Simulation summary

| Formula | Space group | System | Functional | Remark | Result |
|---|---|---|---|---|---|
| ZnBeSi2N4 | I-4 | (110) surface | r2SCAN | - | surface energy 2.43 J/m2 |
| Mg10Cu9Si2 | Fmm2 | - | r2SCAN | - | volume 15.5 Å³/atom |
| Zr<sub>30</sub>In<sub>5</sub>CBi<sub>18</sub> | R-3m, no. 166 | - | r2SCAN | - | magnetic moment 0.00 μB/atom |
| Ba<sub>2</sub>ZrNbO<sub>6</sub> | P-3, no. 147 | - | DD-r2SCANH with spin-orbit coupling | - | excess of the least direct gap over the band gap by DD-r2SCANH 0.39 eV |
| MgAs2N4 | R-3 | - | HSE06 | - | computed band gap 3.94 eV |
| CaSc22TcSe24S24 | P1 | - | r2SCAN | - | volume 21.7 Å³/atom |
| MgNi | P4/nmm | - | r2SCAN | - | volume 15.0 Å³/atom |
| CuHf<sub>2</sub>CS<sub>2</sub> | P3m1, no. 156 | - | r2SCAN | - | volume 15.7 Å³/atom |
| Zr2S | P4/nmm | - | r2SCAN+rVV10 | - | volume 19.7 Å³/atom |
| Tl2Hf7N6 | R-3m | (0001) surface | r2SCAN | - | surface energy 0.19 J/m2 |
| Zr3B2N2 | P63/mmc | - | r2SCAN | - | volume 11.3 Å³/atom |
| Zn8B12O25 | P-43m | - | PBEsol | - | magnetic moment 0.00 μB/atom |
| YNi2 | P6/mmm | (10-11) surface | r2SCAN | on (10−11), next to Ni and Y | barrier to splitting gaseous CH4 in r2SCAN 0.80 eV; barrier to splitting adsorbed CH4 in r2SCAN 0.99 eV; transition-state energy for splitting CH4 in r2SCAN 0.80 eV; energy of CH4's fragments side by side in r2SCAN -0.52 eV |
| Sr3SnS | Pnma | - | an optimally tuned hybrid with spin-orbit coupling | - | computed band gap 1.17 eV |
| AgIn3P2Se2 | P-4m2 | - | HSE06+D3 | - | formation energy -0.38 eV/atom |
| Bi3O4Cl | I23 | - | r2SCAN | with most of the surface rearranged | mean surface energy of the equilibrium shape 0.38 J/m²; flatness of the equilibrium shape 1; elongation of the equilibrium shape 1; formation energy of a 5 nm particle -1.244 eV per atom |